DFT results

tetragonal Y-Pd-Ga compound Y3PdGa12 (P4/mmm, tetragonal) | r2SCAN | minimum Ga–Ga interatomic distance 2.74 Å | first-neighbor distance r(Pd–Ga) 2.74 Å | first-neighbor distance r(Y–Ga) 2.96 Å